Simulation summary

| compound | case | method | remark | result |
|---|---|---|---|---|
| amorphous HfO2 with 6.7 OH per nm² | reaction O-H* + Ru(EtCp)2 → O-Ru(EtCp)* + EtCpH (Ru(EtCp)2 = bis(ethylcyclopentadienyl)ruthenium) at a full inhibitor layer of trimethoxy(propyl)silane (bound by Si(nPr)(OMe)3 + H* → SiC5H13O2* + CH4O; 2.5 per nm²), 1.19 nm² cell | optB88-vdW//r2SCAN+rVV10 | not checked against measurements; from a constrained structure, not a true saddle; one patch of a glass that a learned potential made | ΔETS (vs. separated reactants) 3.47 eV; reaction barrier from the adsorbed state 4.44 eV; transition-state destabilization by the inhibitor (positive if raised), inhibited minus uninhibited surface at their respective best sites 3.07 eV |
| a-Si3N4 with 4.3 NH2/nm² and 4.3 NH/nm² | reaction N-H* + Mo(NMe2)4 → N-Mo(NMe2)3* + HNMe2 (Mo(NMe2)4 = tetrakis(dimethylamido)molybdenum) at a full inhibitor layer of acetic acid (bound by AcOH + NH2* → C2H3O2* + NH3; 4.3 per nm²), less one molecule per cell,, 1.16 nm² surface unit cell | r2SCAN+rVV10 | not checked against measurements; its edge-sharing tetrahedra may be unusually reactive; one patch of a glass that a learned potential made; the slab has a lower form | ΔETS (vs. separated reactants) 0.83 eV; reaction barrier from the adsorbed state 1.63 eV; transition-state destabilization by the inhibitor (positive if raised), inhibited minus uninhibited surface at their respective best sites 0.95 eV; overall reaction energy, separated reactants to separated products -0.13 eV |
| amorphous SiO2 surface with an OH density of 4.1 nm⁻² | reaction O-H* + Ti(NMe2)4 → O-Ti(NMe2)3* + HNMe2 (Ti(NMe2)4 = tetrakis(dimethylamido)titanium) at a full inhibitor layer of bis(dimethylamino)dimethylsilane (bound by SiMe2(NMe2)2 + H* → SiC4H12N* + C2H7N; 2.1 per nm²), less one molecule per cell,, 1.45 nm² surface unit cell | optB88-vdW//r2SCAN+rVV10 | not checked against measurements; one patch of a glass that a learned potential made; the reference layer relaxed to a lower form; the slab has a lower form | ΔETS (vs. separated reactants) -0.98 eV; reaction barrier from the adsorbed state 0.04 eV; transition-state destabilization by the inhibitor (positive if raised), inhibited minus uninhibited surface at their respective best sites 0.66 eV; final-state energy with products adsorbed, relative to reactants at infinite separation -1.79 eV; overall reaction energy, separated reactants to separated products -1.44 eV |
| bare TiN(100) | reaction MoOF4 → MoOF3* + F* at a full inhibitor layer of acetic acid (bound by AcOH → C2H3O2* + ½ H2; 5.6 per nm²), 1.78 nm² cell | optB88-vdW//r2SCAN+rVV10 | not checked against measurements; from a constrained structure, not a true saddle; the inhibitors move aside, over an unknown barrier | ΔETS (vs. separated reactants) -0.19 eV; transition-state destabilization by the inhibitor (positive if raised), inhibited minus uninhibited surface at their respective best sites 3.36 eV |
| porous organosilicate glass (SiCOH) with two methyl groups to three Si (modelled as Si27C18O45H54) | reaction Si-O + NH3 → Si-NH2 + H-O of one molecule with one Si-O bond, at one 1.64 Å bond picked for a low transition state, with the attacked Si bonded to 3 O and 1 C, and the leaving O to 2 Si at an angle of 131° to the bond | PBE0-D3(BJ) on r2SCAN+rVV10 geometries | barely checked against measurements; the glass is a bond-switching model; probably about 0.2 eV too low, to judge by coupled cluster on molecules | energy of the transition state with respect to the separated reactants (free molecule and glass) 1.01 eV; ΔE‡ relative to the molecule's lowest minimum beside the bond 1.32 eV |
| bare Ru(0001) surface | reaction Ru(tmm)(CO)3 → Ru(tmm)(CO)2* + CO* (Ru(tmm)(CO)3 = tricarbonyl(trimethylenemethane)ruthenium) at a full inhibitor layer of pyridine (bound by pyridine → pyridine*; 2.5 per nm²), 1.57 nm² surface unit cell | rev-vdW-DF2//r2SCAN+rVV10 | not checked against measurements; the inhibitors move aside, over an unknown barrier; the top may be a constrained point on the way into the layer | ΔETS (vs. separated reactants) 0.96 eV; transition-state destabilization by the inhibitor (positive if raised), inhibited minus uninhibited surface at their respective best sites 4.30 eV |
| amorphous SiCN:H dielectric whose H atomic fraction is 39% (represented by Si36N22C28H54) | reaction Si-H + CH3OH → Si-OCH3 + H2 of one molecule with one Si-H bond, at one 1.49 Å bond picked for a low product, with the attacked Si bonded to 1 H, 1 N and 2 C, and the leaving H to 1 Si | r2SCAN+rVV10 | barely checked against measurements; the glass is a bond-switching model; probably about 0.2 eV too low, to judge by coupled cluster on molecules | energy of the transition state with respect to the separated reactants (free molecule and glass) 1.15 eV; ΔE‡ relative to the molecule's lowest minimum beside the bond 1.75 eV |
| amorphous Si2N2O slab bearing NH2 (1.7 nm⁻²), OH (3.4 nm⁻²) and NH (3.4 nm⁻²) | reaction O-H* + GeCl4 → O-GeCl3* + HCl, 1.18 nm² surface unit cell | ωB97M-V//r2SCAN+rVV10 | r2SCAN+rVV10 missed its lab check on barriers; its edge-sharing tetrahedra may be unusually reactive; one patch of a glass that a learned potential made; the slab has a lower form | ΔETS (vs. separated reactants) 0.18 eV |